Calculated properties

Within hybrid DFT (HSE06), ZrPtPdAu (Pmmm) (remark: doubtful: it relaxed to a cell whose proportions differ from the given one's by over 8%) is found to have a DOS near E_F (about ±0.2 eV) of 0.817 states/eV per atom and a mean magnitude of the group velocity on the Fermi surface of 2.829 10⁵ m/s.

Au2Al2S2TeSe (P1) was studied in DFT (r2SCAN), where its reciprocal of the direction-averaged inverse hole effective mass equals 0.516 m0.